{"compound": "gaseous SnMe2(OH)2", "system": "name: dihydroxodimethyltin", "method": "G0W0@ωB97X-D3(BJ)//ωB97X-D3(BJ)", "remark": "not checked against measurements", "binding energy of occupied level 2, counted from the highest, with levels of like energy grouped [eV]": 11.1, "binding energy of occupied level 3, counted from the highest, with levels of like energy grouped [eV]": 12.1, "binding energy of occupied level 4, counted from the highest, with levels of like energy grouped [eV]": 13.9, "binding energy of occupied level 5, counted from the highest, with levels of like energy grouped [eV]": 14.5, "binding energy of occupied level 6, counted from the highest, with levels of like energy grouped [eV]": 14.7, "binding energy of occupied level 7, counted from the highest, with levels of like energy grouped [eV]": 16.1}
{"compound": "gaseous AlMe2(OEt)", "system": "name: ethoxodimethylaluminium", "method": "G0W0@ωB97X-D3(BJ)//ωB97X-D3(BJ)", "remark": "not checked against measurements", "binding energy of occupied level 2, counted from the highest, with levels of like energy grouped [eV]": 10.5, "binding energy of occupied level 3, counted from the highest, with levels of like energy grouped [eV]": 10.8, "binding energy of occupied level 4, counted from the highest, with levels of like energy grouped [eV]": 12.2, "binding energy of occupied level 5, counted from the highest, with levels of like energy grouped [eV]": 13.2, "binding energy of occupied level 6, counted from the highest, with levels of like energy grouped [eV]": 13.6, "binding energy of occupied level 7, counted from the highest, with levels of like energy grouped [eV]": 13.9}
{"compound": "gaseous MgCpH", "system": "name: (cyclopentadienyl)hydridomagnesium", "method": "G0W0@ωB97X-D3(BJ)//ωB97X-D3(BJ)", "remark": "not checked against measurements", "binding energy of occupied level 2, counted from the highest, with levels of like energy grouped [eV]": 10.1, "binding energy of occupied level 3, counted from the highest, with levels of like energy grouped [eV]": 13.3, "binding energy of occupied level 4, counted from the highest, with levels of like energy grouped [eV]": 13.8, "binding energy of occupied level 5, counted from the highest, with levels of like energy grouped [eV]": 14.0, "binding energy of occupied level 6, counted from the highest, with levels of like energy grouped [eV]": 17.8, "binding energy of occupied level 7, counted from the highest, with levels of like energy grouped [eV]": 18.2}
{"compound": "gaseous GaMe2(CF3)", "system": "name: dimethyl(trifluoromethyl)gallium", "method": "G0W0@ωB97X-D3(BJ)//ωB97X-D3(BJ)", "remark": "not checked against measurements", "binding energy of occupied level 2, counted from the highest, with levels of like energy grouped [eV]": 10.7, "binding energy of occupied level 3, counted from the highest, with levels of like energy grouped [eV]": 14.3, "binding energy of occupied level 4, counted from the highest, with levels of like energy grouped [eV]": 14.4, "binding energy of occupied level 5, counted from the highest, with levels of like energy grouped [eV]": 14.6, "binding energy of occupied level 6, counted from the highest, with levels of like energy grouped [eV]": 15.1, "binding energy of occupied level 7, counted from the highest, with levels of like energy grouped [eV]": 16.2}